First-principles data

compound	symmetry	case	theory	mean distance from Al to its 3 nearest neighbours [Å]
triclinic Ag₂AlFeCl₆I₂	P1	2/2 superlattice	r²SCAN	2.149